At the TASK level, a near-interfacial C_i defect in the SiO2-on-4H-SiC(1-100) structure (0.9 Å into the 4H-SiC from interface 1, bonded to 3 C at charge +2, bonded to 3 C + 1 Si at charge -4) (remark: one site in one model; shallow levels aren't counted; includes a wider rearrangement of the stack; the defect moves or rebonds away from this site) shows a stable charge with the Fermi level at the VBM of 4H-SiC of 2 e and a stable charge with the Fermi level at the CBM of 4H-SiC of -4 e.